DFT results

- VAs (space group #109): PET-OMAD-S (machine-learned potential) elastic constant C44 98.17 GPa, Poisson's ratio (Hill) 0.247, longitudinal wave velocity of the polycrystalline aggregate 6.263 km/s, speed of sound (shear waves, polycrystal) 3.628 km/s, θ_D from elastic constants 489.9 K
- TaRu2Al5 (space group #139): MACE-MPA-0 (machine-learned potential) elastic constant C44 97.94 GPa, Poisson's ratio (Hill) 0.269, longitudinal wave velocity of the polycrystalline aggregate 6.095 km/s, speed of sound (shear waves, polycrystal) 3.429 km/s, θ_D from elastic constants 460.2 K
- SiN2 (space group #205), +2.4% equibiaxial strain in (001), other strain components zero: HSE average nearest-neighbour interatomic distance 1.608 Å, d_min(N–first shell) 1.468 Å, largest N–ligand distance in the first coordination shell 1.468 Å
- BiAs3Se6 (space group #11), (001) in-plane biaxial strain of +0.75%: GGA-PBEsol hole conductivity effective mass (directional harmonic mean) 0.516 m₀, E_strained − E_unstrained 0.557 meV per atom, mean in-plane stress σ_∥ (positive = tensile) 0.555 GPa